Calculated properties

WSTe in F-43m, no. 216
functional: PET-OMAD-S (machine-learned potential)
enthalpy of formation: -0.45 eV/atom